DFT results

According to LAK on r2SCAN geometries, an O atom (bonded to 2 Ga and 1 Zn; 2.83 Å from the defect) at an O vacancy (charge +2; the missing O was bonded to 3 Ga; nearest metals Ga at 1.7 Å, Ga at 1.9 Å, Zn at 3.1 Å, Zn at 3.3 Å and Ga at 3.4 Å) in amorphous In-Ga-Zn oxide (In:Ga:Zn = 1:3:2) (remark: such values missed their lab check; a learned potential made the glass; includes a lasting rearrangement of the glass; the sign means little, as η is near 1) has an oxygen-17 quadrupolar coupling C_Q of -3.47 MHz.